Calculated properties

SrAgVTe3 (P21/m) by r2SCAN+rVV10 -> states at the Fermi level 0.55 per eV per atom
neodymium tritelluride (Cmcm) by r2SCAN+rVV10 -> states at the Fermi level 0.20 per eV per atom